Simulation summary

Li2TaNbO6 (space group R3) / PBEsol (remark: doubtful: it includes the strain energy of another functional's geometry) / mixing energy relative to LiNbO<sub>3</sub> and LiTaO<sub>3</sub> in the R-3 structure 1.366 meV/atom